DFT results

At the r2SCAN ΔSCF on r2SCAN+rVV10 geometries level, a surface Rh atom (bonded to 9 Rh, and to I and Ti of the adsorbate; 0.1 Å above the adsorbate-free surface's top heavy atom; one of 3 alike) beside reacted TiI4 (split into I3Ti (on Rh) and I (on Rh)) on bare Rh(111) (coverage 1.01 per nm²) (remark: its lab check passed, but had no case like this; other products may be lower) shows a Rh 3d5/2 core-level binding energy (CLBE, Fermi-level reference, aligned to one measured peak) of 306.95 eV, a Rh 3d5/2 CLS relative to the substrate component of -0.27 eV, an initial-state contribution to the Rh 3d5/2 core-level shift relative to the substrate peak of -0.39 eV and a core-hole screening contribution to the Rh 3d5/2 BE shift relative to the substrate signal of 0.12 eV.